Crystal & Symmetry & System & Functional & Remark & Result \\
\hline
orthorhombic Fe5Ni4Si3 & Imm2 & Imm2 configuration, 67% heteroatomic pairs & r²SCAN & - & net moment 1.16 μB per atom \\
monoclinic MgHg2Se3 & Cc & - & HSE06 & - & volume 28.4 Å³ per atom \\
monoclinic Pb2Sb2Te3S2 & Cm & - & r²SCAN & - & energy of formation -0.28 eV per atom \\
monoclinic Zr3Ti2VCu2 & C2 & - & r²SCAN & - & density 6.482 g/cm³; mean distance to the nearest neighbour 2.650 Å; lattice constant a 7.329 Å; lattice constant b 7.279 Å; lattice constant c 5.261 Å; β of the conventional cell 91.77 ° \\
Co2Ni3Si10 & Immm & -1.2% biaxial strain in the (001) plane & GFN1-xTB (tight binding) & - & energy relative to the unstrained cell 2.098 meV/atom; mean in-plane stress, positive in tension -1.964 GPa \\
trigonal Ir3AgCu2 & P3m1 & (10-10) in-plane biaxial strain of -0.5% & MACE-MPA-0 (machine-learned potential) & - & volume 14.2 Å³ per atom \\
cubic SiO2 & Ia-3d & (111) in-plane biaxial strain of -0.75% & BKS (force field) & - & energy relative to the unstrained cell 0.675 meV/atom; mean in-plane stress, positive in tension -0.767 GPa \\
Sb4Ta2O11 & P-1 & - & r²SCAN & - & volume 14.7 Å³ per atom \\
orthorhombic CrFBr2 & Immm & - & TM & doubtful: it includes the strain energy of another functional's geometry & energy of formation -1.60 eV per atom \\
triclinic C8H10N2O6 & P1 & - & MS1 & doubtful: it includes the strain energy of another functional's geometry & energy of formation -0.51 eV per atom \\
Ta3VC4 & Pm-3m & -0.8% uniaxial strain along [001] & PBEsol & - & volume 10.5 Å³ per atom \\
In6GaN7 & R3 & +2.4% uniaxial strain along [1-100] & r²SCAN & - & volume 15.1 Å³ per atom \\